Simulation summary

| Compound | Space group | System | Functional | Remark | Ionization potential [eV] | measured |
|---|---|---|---|---|---|---|
| KLaHf<sub>2</sub>O<sub>6</sub> | Imm2, no. 44 | (100)-oriented surface, thickness t = 5.9 Å | PBE | - | 5.26 | - |
| rhombohedral Al4C3 | R-3m | (10-11) surface, 11.5 Å film | PBEsol | - | 4.23 | - |
| MgZnO<sub>2</sub> | P3m1, no. 156 | (11-20)-oriented surface, thickness t = 4.9 Å | revPBE | - | 5.53 | - |
| wurtzite cadmium(II) telluride | - | (11-20)-oriented surface, thickness t = 4.6 Å | HSE06 | - | 6.03 | CdTe (phase not stated): ionisation energy = 5.78 eV (p-type, quoted as hole affinity) |
| HfNCl (hafnium chloronitride) | - | two-dimensional structure | PBEsol | - | 6.74 | - |
| CdHg2Se3 | P3m1 | (11-20) surface, 8.7 Å film | PBE | - | 5.40 | - |
| Ruddlesden-Popper Ba2SnO4 | I4/mmm | (001) surface, 6.6 Å film | LDA | - | 3.95 | - |
| In<sub>2</sub>GaAlN<sub>4</sub> | P3m1, no. 156 | (11-20)-oriented surface, thickness t = 6.7 Å | HSE06@PBE | - | 6.20 | - |
| CdI2-type magnesium diiodide | - | two-dimensional structure, 3-layer slab | LDA+SOC | - | 6.17 | - |
| Bi<sub>3</sub>AsSe<sub>6</sub> | Cm, no. 8 | two-dimensional structure, layer count 1 | PBE+D3(BJ) | doubtful | 5.71 | - |
| GaAl<sub>4</sub>As<sub>5</sub> | I-4, no. 82 | (100)-oriented surface, thickness t = 18.0 Å | r²SCAN | - | 5.17 | - |
| BP (boron monophosphide) | - | two-dimensional structure | PBE | - | 5.11 | - |
| HfTiO<sub>4</sub> (hafnium titanate) | P2<sub>1</sub>/m, no. 11 | (010)-oriented surface, thickness t = 7.3 Å | PBE | doubtful: the cells may differ in a second way, such as a distortion that only some of them made, so their differences needn't come from the stated change | 7.36 | - |
| In<sub>3</sub>GaSe<sub>3</sub>S | Cm, no. 8 | two-dimensional structure, 2-layer slab | r2SCAN+D4 | doubtful | 5.77 | - |
| SiGe | Pmma, no. 51 | (100)-oriented surface, 7.9 Å layer with hydrogen surface passivation | vdW-DF-cx | - | 4.65 | - |
| CdS (cadmium monosulfide) | - | slab cut parallel to the (11-20) plane, thickness ≈ 8 Å | LDA | - | 6.30 | - |